r²SCAN gives V3WRu2 (P4/mmm) a resistivity times mean free path, ρλ (along c) of 14.18 10⁻¹⁶ Ω m².
r²SCAN predicts that Ca2YCu3 (P4/mmm) has a resistivity times mean free path, ρλ (along c) of 17.62 10⁻¹⁶ Ω m².
r²SCAN gives Pd3CuGa2 (P4/mmm) a resistivity times mean free path, ρλ (along c) of 17.61 10⁻¹⁶ Ω m².
r²SCAN predicts that ScTi5 (P-62m) (with the lattice vectors of ScHf5) has a resistivity times mean free path, ρλ (along c) of 17.15 10⁻¹⁶ Ω m².
GGA-PBEsol predicts that NbCuZn (P-6m2) (on the lattice of NbIrZn) has a resistivity times mean free path, ρλ (along c) of 5.499 10⁻¹⁶ Ω m².
GGA-PBEsol gives BaCaAuGa (R3m) (on the lattice of BaCaIrGa) a resistivity times mean free path, ρλ (along c) of 24.46 10⁻¹⁶ Ω m².
GGA-PBEsol predicts that TiRh2Li (P4/mmm) (on the lattice of TiRh2Zn) (remark: doubtful) has a resistivity times mean free path, ρλ (along c) of 9.310 10⁻¹⁶ Ω m².
r²SCAN predicts that NiCu2Al3 (P-3m1) has a resistivity times mean free path, ρλ (along c) of 12.95 10⁻¹⁶ Ω m².
r²SCAN predicts that Ti3Mo2Ni (P4/mmm) has a resistivity times mean free path, ρλ (along c) of 13.05 10⁻¹⁶ Ω m².
GGA-PBEsol predicts that CaAu3Si (I4mm) has a resistivity times mean free path, ρλ (along c) of 13.57 10⁻¹⁶ Ω m².
r²SCAN predicts that BaPdNiGa (R3m) has a resistivity times mean free path, ρλ (along c) of 54.54 10⁻¹⁶ Ω m².
GGA-PBEsol predicts that In2AgSn2 (P3m1) has a resistivity times mean free path, ρλ (along c) of 8.509 10⁻¹⁶ Ω m².